| crystal | case | functional | remark | A_iso(³¹P) [MHz] | b(³¹P) (A∥ = a + 2b) [MHz] |
|---|---|---|---|---|---|
| zinc-blende GaP | Ga self-interstitial, charge 0, spin 1/2, about Cs symmetry, nucleus: P with 5 Ga at 2.37 to 2.62 Å, 2.43 Å from the atom with the most spin, mean of 2 alike | r²SCAN on HSE06 geometries | this charge is never the stable one; the state is in doubt; the isotropic part lacks core polarization | 192 | 7.90 |